{"compound": "2H-stacked WS2 (P63/mmc) in which tantalum substitutes for 4.17% of the tungsten atoms (impurity density 7.7×10²⁰ cm⁻³)", "system": "bulk layered crystal, periodic array of neutral dopants, at the undoped r2SCAN+rVV10 lattice, no spin-orbit coupling", "method": "r2SCAN on r2SCAN+rVV10 geometries", "remark": "the same calculation in HSE06 missed its lab check", "computed band-gap change ΔEg for jellium hole doping of the pure host to the same carrier concentration [eV]": 0.009, "optical mass m_opt with the acceptors replaced by host atoms and jellium at the same hole count [m0]": 0.794, "unscreened intraband plasma energy ħω_p of the undoped host cell charged with an equal number of holes in jellium [eV]": 1.15}
{"compound": "reaction AlH2(Cp)* → AlH(Cp)* + H* on Al-terminated Al3Ta(110)", "method": "harmonic transition-state theory on optB88-vdW//rev-vdW-DF2", "remark": "the same calculation in rev-vdW-DF2 missed its lab check on barriers", "log10 of the rate constant of the forward reaction in s⁻¹ at 200 °C": 5.7, "log10 of the rate constant of the forward reaction in s⁻¹ at 300 °C": 7.1, "log10 of the rate constant of the forward reaction in s⁻¹ at 400 °C": 8.2, "log10 of the reactive uptake coefficient per gas-surface collision at T = 300 °C": 0.0}
{"compound": "intermediate of the gas-phase ligand exchange Cu(P(CH3)3)(acac) + AlH3 → CuH(P(CH3)3) + AlH2(acac)", "system": "singlet, with both the old and the new bonds; acac: acetylacetonate", "method": "ωB97X-D3(BJ)", "S − S(separated reactants) at 298 K and 1 bar [J/(mol K)]": -168.3, "copper–aluminum interatomic distance for the additional bond joining the reactants [angstrom]": 2.56, "Mayer bond order of the additional Cu–Al bond between the two reactants": 0.25, "Hirshfeld partial charge summed over the first reactant's atoms [e]": 0.28}
{"compound": "silicon (100) surface in the 2×1 reconstruction with one hydrogen atom at each end of every dimer", "system": "etch step (*Si)2(*SiH)CF + HF(g) → (*Si)2CHF + *SiHF (HF breaking the C-Si dimer bond; C in place of the reacting Si atom), 1.18 nm² cell", "method": "RPBE//r2SCAN+rVV10", "remark": "not checked against measurements", "E_ads = E(surface + reactant) − E(surface) − E(reactant) [eV]": -0.05, "reaction energy ΔEr (product relative to isolated reactants) [eV]": -1.69}
{"compound": "β-Si3N4(0001) with 6.0 OH and 6.0 NH per nm²", "system": "bis(2,4-dimethylpentadienyl)ruthenium adsorbed, 1.50 nm² cell", "method": "transition-state theory on r2SCAN+rVV10", "remark": "not checked against measurements; the slab has a lower form", "Arrhenius parameter Ea of molecular desorption at 250 °C [eV]": 0.77, "log10 of the pre-exponential factor for molecular desorption in s⁻¹ at 250 °C": 17.7, "decadic logarithm of the molecular desorption rate constant in s⁻¹ at 150 °C": 8.5, "decadic logarithm of the molecular desorption rate constant in s⁻¹ at 250 °C": 10.3, "decadic logarithm of the molecular desorption rate constant in s⁻¹ at 350 °C": 11.4, "decadic logarithm of the molecular desorption rate constant in s⁻¹ at 450 °C": 12.3}
{"compound": "Si–O bond cleavage in Si(OH)3-OSi(OH)3 (SiO2 cluster model) by HF2⁻ and NH4⁺ in aqueous solution", "system": "3 further explicit waters, etchant at 1 mol/L, its parts already together, associative path", "method": "LC-ωPBE-D3(BJ)/SMD//B3LYP-D4", "remark": "this method missed its lab check; the change with temperature is unreliable", "per-bond log10 TST rate (rate in s⁻¹) for 1 M preassociated etchant at T = 80 °C": 4.6}
{"compound": "amorphous In-Ga-Zn oxide (In:Ga:Zn = 5:1:3)", "system": "In atom (bonded to 6 O; 3.24 Å from the defect) at an O vacancy holding one H (charge +1; as H on metal; the missing O was bonded to 3 In and 1 Ga; nearest metals Ga at 1.8 Å, In at 2.2 Å, In at 2.3 Å, In at 2.3 Å and In at 3.4 Å)", "method": "r2SCAN meta-GGA", "remark": "not checked against measurements; a learned potential made the glass; without the cell's charged background, about 0.2 eV higher per unit of positive charge; with the core hole its sign may differ", "initial-state ΔBE(In 1s) vs. the In mean in the defect-free film [eV]": 0.11, "initial-state In 1s core-level shift (CLS) from the same atom's binding energy in the pristine structure [eV]": 0.04}
{"compound": "Ru(0001)-(2×2) with 0.25 ML of O in hcp sites", "system": "N atom (bonded to 3 F, and to Ru of the surface) of intact adsorbed NF3, coverage 0.99 per nm²", "method": "r2SCAN ΔSCF on r2SCAN+rVV10 geometries", "remark": "its lab check passed, but had no case like this; at best metastable, as a reacted form is lower", "N 1s core-level binding energy relative to EF (calibrated against one experimental peak) [eV]": 405.20}
{"compound": "Pca2_1 ZrO2 (010) slab in vacuum (12 cation layers)", "system": "polar axis c, bare", "method": "r2SCAN+rVV10", "remark": "not checked against measurements", "average bond length in cation layer 1 from the surface (averaged over both surfaces) [angstrom]": 2.088, "average bond length in cation layer 2 from the surface (averaged over both surfaces) [angstrom]": 2.146, "average bond length in cation layer 3 from the surface (averaged over both surfaces) [angstrom]": 2.153, "average bond length in cation layer 4 from the surface (averaged over both surfaces) [angstrom]": 2.148, "average bond length in cation layer 5 from the surface (averaged over both surfaces) [angstrom]": 2.148, "average bond length in cation layer 6 from the surface (averaged over both surfaces) [angstrom]": 2.148}
{"compound": "gaseous 1,3-cyclohexadiene (chd)", "system": "C atom (bonded to H and 2 C; C-C 1.34 to 1.50 Å; one of 2 alike), isolated molecule", "method": "r2SCAN ΔSCF on r2SCAN+rVV10 geometries", "binding energy Eb of the carbon 1s level with respect to the vacuum level on a scale anchored to one measured peak [eV]": 289.94, "C 1s BE shift from C with 4 bonded H neighbors in CH4 vapor [eV]": -0.90, "initial-state C 1s chemical shift referenced to C bonded to 4 H atoms in the free CH4 molecule [eV]": 0.59, "C 1s final-state shift (screening part only) vs. C bonded to 4 H in CH4(g) [eV]": -1.49}
{"compound": "the reaction cyclo[CH(SiCl)CHCHCHCH]* → cyclo[CH(Si)CHCHCHCH]* + Cl* on Si/Ti-terminated C54-TiSi2(131) (axes a < b < c)", "method": "r2SCAN+rVV10//rev-vdW-DF2", "remark": "not checked against measurements", "ΔE_rxn (species adsorbed separately) [eV]": -1.02}
{"compound": "zincblende AlAs", "system": "hydrogen in an interstitial position (H_i), with the pure elements as reservoirs", "method": "r2SCAN with HSE06 band edges", "remark": "not checked against measurements", "formation energy for EF in the middle of the band gap [eV]": 1.44, "favored charge state for the Fermi level at the gap center [e]": -1}
{"compound": "amorphous oxide with a metal composition of In:Ga:Zn = 4:2:3", "system": "O atom (neighbours In at 2.05 Å (which has 4 O), In at 2.07 Å (6 O), In at 2.10 Å (5 O); 2.6 Å from the defect) at an O vacancy (charge 0; the missing O was bonded to 1 In, 1 Ga and 1 Zn; nearest metals Ga at 1.5 Å, Zn at 1.6 Å, In at 2.1 Å, In at 3.2 Å and In at 3.4 Å)", "method": "r2SCAN meta-GGA", "remark": "not checked against measurements; a learned potential made the glass; with the core hole its sign may differ", "initial-state ΔBE(O 1s) vs. the O mean in the defect-free film [eV]": 0.12, "initial-state O 1s core-level shift (CLS) from the same atom's binding energy in the pristine structure [eV]": 0.30}
{"compound": "gaseous BCl3(SMe2)", "system": "name: trichloro(dimethyl sulfide)boron", "method": "ωB97M-V//ωB97X-D3(BJ)", "contribution of chlorine 3p atomic orbitals to the molecular orbital that loses an electron on vertical ionization [%]": 100, "rms radius of the orbital vacated by ionization without geometry relaxation [angstrom]": 2.1}
{"compound": "Hf1 O4 Zr1", "space_group": "Pc", "system": "oxygen–zirconium divacancy (V_O–V_Zr), polar orthorhombic phase, Hf and Zr in alternate (001) planes, charge -1, spin 1/2, on the O site with 1 Hf and 2 Zr at a mean 2.11 Å, about C1 symmetry, nucleus: Hf with 7 O at 2.04 to 2.26 Å, 2.09 Å from the atom with the most spin", "method": "DD-PBE0 on HSE06 geometries", "remark": "this charge is never the stable one; the isotropic part lacks core polarization", "isotropic hyperfine coupling constant of ¹⁷⁷Hf [MHz]": -21.7, "b(¹⁷⁷Hf) in A∥ = a + 2b [MHz]": 0.52}
{"compound": "fluorinated α-Al2O3(0001) with 15.3 F/nm²", "system": "ligand transfer F* + Hhfac → hfac* + HF, which hands hfac to a top Al atom (originally bonded to 3 O and 3 F), 1.37 nm² cell", "method": "HSE06-D3(BJ)//r2SCAN+rVV10", "remark": "not checked against measurements; the ligand ends on another atom", "ΔE_rxn (separated reactants → separated products) [eV]": 1.79}
{"compound": "Al3 Ni5", "space_group": "Cmmm", "system": "r2SCAN structure, axes c < a < b", "method": "DFT (PBEsol)", "average Fermi velocity [×10⁵ m/s]": 4.08}
{"compound": "monoclinic HfO2(010) between Pt(111) electrodes", "system": "Hf atom (bonded to 7 O at 2.00 to 2.27 Å; 5.2 Å into the monoclinic HfO2(010) from the electrode's outer plane) in a stack", "method": "PBEsol ΔSCF on r2SCAN geometries", "remark": "atoms' shifts narrowly missed their lab check; one small model of the interface; the oxide's binding energies are probably too high", "ΔEB(Hf 4f) relative to HfF4 vapor (solid referred to the Fermi level, vapor to the vacuum level) [eV]": -8.88}
{"compound": "amorphous InGaZnO4", "system": "O atom (bonded to 3 Ga; 2.50 Å from the defect) at an O vacancy (charge +2; the missing O was bonded to 1 Ga and 2 Zn; nearest metals Zn at 2.2 Å, Ga at 2.5 Å, Zn at 2.8 Å, Ga at 3.1 Å and Ga at 3.5 Å)", "method": "r2SCAN meta-GGA", "remark": "not checked against measurements; a learned potential made the glass; without the cell's charged background, about 0.2 eV higher per unit of positive charge; with the core hole its sign may differ", "initial-state ΔBE(O 1s) vs. the O mean in the defect-free film [eV]": 0.39, "initial-state O 1s core-level shift (CLS) from the same atom's binding energy in the pristine structure [eV]": 0.10}
{"compound": "loss of one Cl atom from adsorbed MoOCl3 to the surface, forming MoOCl2* and Cl*, on Si-terminated MoSi2(112) in the tetragonal phase", "method": "rev-vdW-DF2", "remark": "this method puts whole depositions too far uphill", "ΔE_rxn (species adsorbed separately) [eV]": -0.94}
{"compound": "first intermediate in the aqueous cleavage of the Si-Ge bond of Si(OH)3-GeH3 (a cluster model of SiGe) by F⁻", "system": "3 further explicit waters, etchant at 1 mol/L, associative path; at this point: adduct", "method": "B3LYP-D4/C-PCM", "Si–Ge distance to the leaving group [angstrom]": 2.404, "interatomic distance between Si and F in the new bond [angstrom]": 1.778, "angle between the newly bound group and the leaving group at the reaction center [degrees]": 86}
{"compound": "PCl3 on the bare cobalt (0001) surface", "system": "coverage 1.19 per nm², reacted: split into P (on Co) and 3 × Cl (on Co), 3 P-Cl bonds opened", "method": "rev-vdW-DF2", "remark": "the same calculation in r2SCAN+rVV10 missed its lab check; other products may be lower", "reactive adsorption energy from the gas (negative if exothermic) [eV]": -5.36}
{"compound": "gas-phase insertion reaction of SiH2 with B(CH3)3 giving CH3B(CH3)SiH2CH3", "method": "PW6B95-D3(BJ)//ωB97X-D3(BJ)", "ΔH of reaction at 298 K [kJ/mol]": -198.1}
{"compound": "unsupported 8-cation-layer HfO2 (110) slab cleaved from the monoclinic P21/c phase", "system": "with 1 HCl taken up on each face per 38 Å² cell", "method": "r2SCAN+rVV10", "remark": "not checked against measurements; sensitive to the arrangement of H", "magnitude of the vacuum-level step across the film [eV]": 0.00, "ΔIP vs. bare film (bulk VBM reference, mean of both surfaces) [eV]": 2.00}
{"compound": "Pd1 Si1 Zr1", "space_group": "Pnma", "system": "r2SCAN structure, axes b < a < c", "method": "LAK", "remark": "its Fermi surface is small, so slight doping could change this greatly", "(ρ₀λ)_a, constant mean free path [×10⁻¹⁶ Ω m²]": 168, "ρ₀λ product along b (constant mean free path approximation) [×10⁻¹⁶ Ω m²]": 117, "(ρ₀λ)_c, constant mean free path [×10⁻¹⁶ Ω m²]": 189, "resistivity-mean free path product ρλ in the constant-λ approximation (from the orientationally averaged conductivity) [×10⁻¹⁶ Ω m²]": 152}
{"compound": "near-interface H interstitial at Al2O3 on Al0.25Ga0.75N(0001)", "system": "2.4 Å into the amorphous Al2O3 from interface 1, the Ga face, (0001), of Al0.25Ga0.75N against Al2O3, bonded to 1 O at charge +1, bonded to 3 Al at charge -1", "method": "HSE06 hybrid DFT", "remark": "one site in one model; one charge is only metastable; its depth differs with its charge; this method missed its lab check; includes rebonding", "vertical charge transition level above the Al0.25Ga0.75N VBM (charge 0 → +1) [eV]": -0.12, "E_rel (q: 0 → +1, after the vertical transition) [eV]": 4.85, "configuration-coordinate difference ΔQ between the +1 and 0 charge states [amu^½ Å]": 3.7}
{"compound": "gas-phase dissociative ionization e⁻ + AlCl(NMe3) → Al(NMe3)⁺ + Cl + 2 e⁻", "method": "PBE0-D3(BJ)//ωB97X-D3(BJ)", "remark": "not checked against measurements", "0 K thermochemical limit for the reaction [eV]": 9.79}
{"compound": "BHCl2 on Cu(111)", "method": "detailed balance with unit sticking on r2SCAN+rVV10//rev-vdW-DF2", "remark": "the same calculation in rev-vdW-DF2 missed its lab check on binding energies", "log10 of the rate constant for desorption in s⁻¹ at 200 °C": 5.6, "log10 of the rate constant for desorption in s⁻¹ at 300 °C": 7.4, "log10 of the rate constant for desorption in s⁻¹ at 400 °C": 8.7}
{"compound": "AlHCl adsorbate on the Al/Ir-terminated IrAl(110) facet", "method": "rev-vdW-DF2", "remark": "a bond is so stretched that an adsorbate may be little more than its pieces", "net Bader charge of the adsorbate [e]": 1.01, "adsorption-induced work function change at a coverage of one adsorbate per 1.02 nm² [eV]": 0.13, "highest adsorbate normal-mode frequency (harmonic approximation) [cm^-1]": 1969}
{"compound": "bare Mo(110)", "system": "reaction AlEt3 → C6H14Al* + H* (by C-H scission; AlEt3 = triethylaluminium) at a full inhibitor layer of aniline (bound by aniline → C6H6N* + ½ H2; 2.6 per nm²), 1.54 nm² cell", "method": "r2SCAN+rVV10", "q_Bader of the reacting Mo atom at the transition state [e]": 0.17, "q_Bader of the reacting C atom at the transition state [e]": -0.03, "q_Bader of the reacting H atom at the transition state [e]": -0.32}
{"compound": "Cl on O's site in amorphous In-Ga oxide (In:Ga = 1:5)", "system": "at an O site originally bonded to Ga at 1.83 Å, Ga at 1.95 Å, Ga at 1.95 Å", "method": "DD-PBE0", "remark": "a learned potential made the glass; not checked against measurements; one site in one model", "reaction energy Er for occupying the vacant O site from ½Cl2 (charge state going from 0 to +1, electron chemical potential at the CBM, negative if downhill) [eV]": -1.78, "reaction energy Er for occupying the vacant O site from ½Cl2 (charge state going from +2 to +1, electron chemical potential at the CBM, negative if downhill) [eV]": -2.70}
{"compound": "the gas-phase dissociation SnCl2(NHMe2)⁺ → SnCl(NHMe2)⁺ + Cl", "method": "ωB97M-V//ωB97X-D3(BJ)", "remark": "not checked against measurements", "energy change on dissociation at 0 K [eV]": 1.69}